DFT results

Within PET-OMAD-S (machine-learned potential), the (010) surface of HfRuSi [Pnma] (4.0 Å film) is found to have a surface formation energy of 2.39 J/m².
trigonal Pt7 Rh2 [P$\bar{3}$1m, #162] was studied in hybrid DFT (HSE06), where its calculated bandgap energy equals 0.00 eV.
Within HSE03, CrHfCN [P3m1] is found to have a largest local magnetic moment (spin contribution) of 2.693 μB.
orthorhombic As1 Au1 Te1 [Pca2$_1$, #29] was studied in HSE06+D3, where its density equals 8.612 g/cc and its avg. NN distance r$_{NN}$ equals 2.532 Å.
Cl on the S site (next to 4 Ba and 2 La) in rhombohedral Ba5 La3 S8 [R$\bar{3}$m, #166] (1 out of 16) was studied in DFT (r2SCAN), where its energy of substitution equals 0.74 eV.
Within r2SCAN-L, orthorhombic Al6 Cu1 Ni4 Rh1 [Amm2, #38] is found to have a DOS within ~0.4 eV of E$_F$ of 0.393 states/eV per atom.
Within DFT-PBEsol, Ag on the Pt site (site 1 of 2) in cubic Al16 Pt7 Ti6 [Fm$\bar{3}$m, #225] (1 out of 7) is found to have a DOS within ~0.4 eV of E$_F$ of 0.366 states/eV per atom.
The (11-20) surface of BaSrZn2Sn2 [P-3m1] (9.2 Å film) was studied in DFT-PBEsol, where its surface formation energy equals 0.79 J/m².
A neutral S-on-Sb antisite (next to 2 S and 4 Te) in Sb2STe2 [P-1] (30-atom cell, from the pure elements) was studied in HSE06+D3(BJ) (remark: doubtful: it includes the strain energy of another functional's geometry), where its formation energy E$_f$ equals 1.02 eV.
Within DFT (r2SCAN), a (100) film of Ti2C (about 10 Å thick, with Cr for the outermost Ti) is found to have a work function φ of 3.92 eV.
Within DFT (LDA), trigonal Co2 Mo1 Rh1 [P3m1, #156] is found to have a DOS within ~0.2 eV of E$_F$ of 1.192 states/eV per atom, an average Fermi velocity of 2.967 10⁵ m/s, a spin polarisation of the electronic states near the Fermi level of -18.52 % and a largest local magnetic moment (spin contribution) of 1.606 μB.
Sb on the Se site in monoclinic ordered CdSe$_{0.4}$Te$_{0.6}$ [Cm, #8] (1 out of 6) was studied in DFT (r2SCAN), where its energy of substitution equals 2.19 eV.
Within HSE03, trigonal Al2 C4 Ta1 Ti5 [P$\bar{3}$m1, #164] is found to have a DOS within ~0.4 eV of E$_F$ of 0.289 states/eV per atom.
Within DFT-PBEsol, monoclinic Al5 As2 Ga1 P1 Sb3 [Cm, #8] is found to have a volume per atom of 25.4 Å^3/atom.
A (11$\bar{2}$0) slab of trigonal C2 Ga2 Nb3 V1 [P3m1, #156] (slab thickness = 7.7 Å) was studied in DFT-PBEsol, where its surface formation energy equals 2.75 J/m².
Within MS-PBEl, a (11$\bar{2}$0) slab of trigonal I1 K1 O6 Pt1 [P312, #149] (slab thickness = 7.8 Å) (remark: doubtful: it includes the strain energy of another functional's geometry) is found to have a surface formation energy of 0.95 J/m².
Within hybrid DFT (HSE06), a neutral O vacancy (2-fold site) in monoclinic Cu1 O5 Ti2 [C2/c, #15] (supercell of 32 atoms) (remark: doubtful: the result may owe much to the strain of another method's geometry) is found to have a calculated maximum gap around the Fermi energy of 1.194 eV and a calculated HOMO-LUMO energy gap ΔE$_{HL}$ of 1.194 eV.
Within DFT (r2SCAN), rhombohedral Cd4 Se1 Te6 Zn3 [R3m, #160] is found to have a lattice constant a of 4.452 Å and a c of 76.81 Å.
Within DFT (LDA), a (10$\bar{1}$0) slab of hexagonal Mo1 Si1 V1 [P$\bar{6}$2m, #189] (slab thickness = 23.0 Å) is found to have a work function φ of 4.96 eV.
Within HSEsol, Ir on the Mg site (4-fold site) in orthorhombic Mg$_2$SiO$_4$ (dimagnesium silicate) [Cmc2$_1$, #36] (1 out of 12) is found to have a calculated maximum gap around the Fermi energy of 3.131 eV, a calculated HOMO-LUMO energy gap ΔE$_{HL}$ of 3.131 eV, a cell spin magnetic moment of 1 μB and a largest local magnetic moment (spin contribution) of 0.578 μB. Experimentally, undoped Mg2SiO4 (forsterite, Pnma) has a band gap of 8.7 eV (300 K, normal-incidence specular reflectance).
A sheet of Zr2SSeTe2 [Pm] (1 layer) was studied in r2SCAN+D3(BJ), where its ΔE$_f$ equals -1.30 eV per atom.
Within DFT (LDA), the (110) surface of TiW2 [I4/mmm] (11.1 Å film) (remark: doubtful: it includes the strain energy of another functional's geometry) is found to have a surface formation energy of 2.98 J/m².
Within DFT-PBEsol, Cu on the Rh site in cubic Ga1 Rh1 Ti1 V1 [F$\bar{4}$3m, #216] (1 out of 8) (remark: doubtful: the moment doesn't fit the electron count, so bands are partly filled on this k-mesh) is found to have a DOS within ~0.4 eV of E$_F$ of 0.569 states/eV per atom, a spin polarisation of the electronic states near the Fermi level of -46.54 %, a cell spin magnetic moment of 22.19 μB and a largest local magnetic moment (spin contribution) of 2.171 μB.
Neutral interstitial Pb in monoclinic Pb1 S1 Se1 Sn1 [P2$_1$/m, #11] (vs. pure elements, 32 atoms/cell) was studied in hybrid DFT (HSE06) (remark: doubtful: it includes the strain energy of another functional's geometry), where its formation energy E$_f$ equals 2.16 eV.